{"compound": "stack of MoSe2, MoSe2 and WSe2 (bottom to top) in AbA BcB CbC stacking", "system": "sites lettered from the bottom, anions in capitals, strained to a common lattice", "method": "HSE06 on r2SCAN+rVV10 geometries", "remark": "not checked against measurements", "CBM weight on layer 2 from the bottom [%]": 0.00, "CBM weight on layer 3 from the bottom [%]": 0.00}